| Compound | Space group | Method | Result |
|---|---|---|---|
| Zn2BeWN4 | Pc | HSE06 hybrid DFT | calculated band gap 3.95 eV |
| RbMg2As2H | I4mm | r2SCAN meta-GGA | formation energy -0.63 eV per atom |
| potassium copper phosphide (K2Cu5P3) | R3m | r2SCAN+rVV10 | volume 18.1 Å³ per atom |
| CaRhPdGe2 | I-4m2 | r2SCAN meta-GGA | density 7.21 g/cm³; energy above competing phases 31 meV/atom; cohesive energy 4.64 eV/atom; states at Fermi level 0.53 per eV per atom |